Calculated properties

At the DFT (r2SCAN) level, a 2D sheet of W2S3Se (remark: doubtful) shows an ionization potential of 5.55 eV.
At the DFT-PBE level, a 2D sheet of SnGeSb4Te8 (ε = +2% along the shortest lattice translation, zero transverse strain) shows an ionization potential of 4.85 eV.
At the DFT-PBE level, a 2D sheet of P2SeS2 shows an ionization potential of 5.89 eV.
At the RPBE level, a 2D sheet of chromium germanium telluride shows an ionization potential of 4.76 eV.
According to HSE06@PBE, a sheet of As2S3 has an ionization potential of 6.30 eV.
According to DFT (r2SCAN), a 2D sheet of MoWS4 has an ionization potential of 6.00 eV.
According to DFT-PBEsol, a 2D sheet of In2SeS (remark: doubtful) has an ionization potential of 6.11 eV.
According to vdW-DF-cx, a 2D sheet of GaSBr (+1% in-plane biaxial strain) has an ionization potential of 6.33 eV.